Q: What does HISS give for V_Si near the interface of a pseudomorphic Si0.5Ge0.5 epilayer on Si(001) (2.0 Å into the Si from interface 1, at a site bonded to 4 Si, Fermi level at the VBM of Si0.5Ge0.5, against Si) (remark: one site in one model; not checked against measurements)?
A: The formation energy (charge -2) is 5.67 eV.

Q: What does B3LYP-D4/C-PCM give for the first transition state in the aqueous cleavage of the Ti-N bond of Ti(OH)3-NH2 (a cluster model of the oxidised surface of a nitride of Ti) by HCl (3 further explicit waters, etchant at 1 mol/L, its parts already together, a path on which the metal first binds the new group; at this point: Ti-Cl forms)?
A: The Ti-N distance (bond to the leaving group) is 1.852 Å, the magnitude of the imaginary frequency is 86 cm-1, the Ti-Cl distance (forming bond) is 3.149 Å and the angle between the forming bond and the bond to the leaving group is 171 degrees.

Task: estimate the r²SCAN result for an O atom (bonded to 2 In and 2 Zn; to 1 In and 2 Zn without the defect; 3.41 Å from the defect) at an O vacancy (charge +2; the missing O was bonded to 3 In; nearest metals In at 2.3 Å, In at 2.5 Å, In at 2.7 Å, Ga at 3.2 Å and Ga at 3.6 Å) in amorphous InGaZnO4 of low density (4.75 g/cm³) (remark: such values missed their lab check; a learned potential made the glass).
Answer: quadrupole coupling C_Q of ¹⁷O -3.22 MHz and field-gradient asymmetry η 0.12

Q: What does ωB97M-V without VV10//ωB97X-D3(BJ) give for gaseous MoOBr4 (name: tetrabromooxomolybdenum)?
A: The dipole moment is 0.14 D.

Q: What does RPBE//r2SCAN+rVV10 give for the reaction Cu* + CH3COOH(g) → Cu vacancy holding 1 H + Cu(CH3COO)(g) at a top Cu atom (originally bonded to 1 O) on bare Cu2O(111) (1.24 nm² cell) (remark: r2SCAN+rVV10 missed its lab check on which materials etch; its electronic state is in doubt)?
A: The overall reaction energy per atom removed is 1.58 eV.

Q: What does harmonic transition-state theory on r2SCAN+rVV10//rev-vdW-DF2 give for the elementary step CH3C(CH2)NH2* + * → CH3C(CH)NH2* + H* on Rh(111) (remark: the same calculation in rev-vdW-DF2 missed its lab check on barriers; the slab's lower magnetic state isn't used)?
A: The log10 of the forward rate constant in s⁻¹ (200 °C) is 10.7, the log10 of the forward rate constant in s⁻¹ (300 °C) is 11.1, the log10 of the forward rate constant in s⁻¹ (400 °C) is 11.4, the log10 of the backward rate constant in s⁻¹ (300 °C, per site at unit coverages) is 7.3 and the log10 of the reaction probability per collision from the gas (300 °C) is 0.0.

Task: estimate the HISS result for an O vacancy in amorphous In-Ga-Zn oxide (In:Ga:Zn = 3:1:2) (remark: a learned potential made the glass; leaves out levels buried in the valence band; some of its traps are shallow in r2SCAN, and may ionise in a larger cell).
Answer: standard deviation over sites of the filled Kohn-Sham defect level (charge 0) 0.50 eV

Q: What does PBEsol on HSE06 geometries give for Va_{Ge} in argutite (germania) (charge 0, spin 1, about Cs symmetry, nucleus: O with 2 Ge at 1.78 Å, 2.21 Å from the atom with the most spin, mean of 2 alike) (remark: a lower, rearranged state exists; the state is in doubt; the ground state is unsure)?
A: The isotropic ¹⁷O hyperfine coupling a is -29.7 MHz, the axial ¹⁷O hyperfine coupling b (A∥ = a + 2b) is -7.72 MHz, the quadrupole coupling eQVzz/h of ¹⁷O is 6.79 MHz and the net spin on the atom (in its Voronoi cell) is 0.111 electrons.

Q: What does r2SCAN+rVV10 give for the reaction Ga (adatom) + Ge (top layer) → Ga (top layer) + Ge (adatom) (an adatom's exchange into the top layer) on clean Si(001)-2×1, with its top layer of Ge (2.36 nm² cell) (remark: not checked against measurements)?
A: The activation barrier is 0.81 eV and the reverse barrier is 0.54 eV.

Task: estimate the LDA result for wurtzite Al0.67Sc0.33N with 8.33% B on the cation sublattice ((0001) thin film under +3% biaxial strain, one quasirandom Al28Sc16B4N48 supercell) (remark: not checked against measurements).
Answer: longitudinal sound speed along c at open circuit 7.82 km/s

Task: estimate the PBEsol ΔSCF on r2SCAN+rVV10 geometries result for a surface Zr atom (bonded to 6 O, and to N of the adsorbate; 1.5 Å below the adsorbate-free surface's top heavy atom) beside the adsorbed product of the step O-Zr(C5H5)(NMe2)2* + H2O → O-Zr(C5H5)(NMe2)(OH)* + HNMe2 (earlier: ZrCp(NMe2)3 binds at O-H and loses NMe2 as HNMe2) on surface-hydroxylated m-ZrO2(-111) (4.5 OH_br/nm²) (θ = 0.75 nm⁻²) (remark: its lab check passed, but had no case like this; its calibration, in a metal, may not carry over; the product may have lower forms; less sure for a transition metal in a compound).
Answer: core-level Zr 3d5/2 binding energy (from the vacuum level of the adsorbate-free surface, calibrated to one measured line) 185.74 eV

Q: What does PBE0-D3(BJ)//ωB97X-D3(BJ) give for Ir(CH2CHCH2)(CO)3 + Si2H6 → IrH(CO)3 + CH2CHCH2SiH2SiH3 (gas-phase ligand exchange) (remark: not checked against measurements)?
A: The reaction enthalpy at 298 K is 16.3 kJ/mol.